First-principles data

With PBEsol+D3(BJ), we obtain for cinnabar-type mercuric selenide a hole mass (harmonic mean over directions) of 0.630 m_e. As measured, HgSe (zinc blende, F-43m) has a hole mass of 0.78 m_e.
Calculations on brownmillerite barium indium oxide (+2% strain applied along the [100] axis) with LAK (remark: doubtful) yield a hole mass (harmonic mean over directions) of 0.724 m_e.
With vdW-DF-C09, we obtain for ordered Zr0.25Ti0.75O2 in Cm (biaxially strained by +3% in the (010) plane) a hole mass (harmonic mean over directions) of 2.268 m_e.
With PBEsol, we obtain for AlNi2Ti2Sb in R3m (biaxially strained by +1.6% in the (0001) plane) (remark: doubtful) a hole mass (harmonic mean over directions) of 1.035 m_e.
With mBJ, we obtain for ordered Mg0.4Zn0.6O in R3m (2 GPa) a hole mass (harmonic mean over directions) of 1.408 m_e.
With PBE, we obtain for ordered In0.125Ga0.875P0.625As0.375 in Cm (uniaxial strain ∥ [010]: +2%, transverse dimensions constant) a hole mass (harmonic mean over directions) of 0.136 m_e, an energy relative to the unstrained cell of 3.406 meV/atom and a uniaxial stress, positive in tension of 2.516 GPa.
With revPBE+D3(BJ), we obtain for BiLi6KO6 in R-3m a hole mass (harmonic mean over directions) of 1.747 m_e.
Calculations on ordered ScIn0.5Ga0.5O3 in R3 (biaxially strained by +1% in the (0001) plane) with r2SCAN+rVV10 (remark: doubtful) yield a hole mass (harmonic mean over directions) of 2.331 m_e.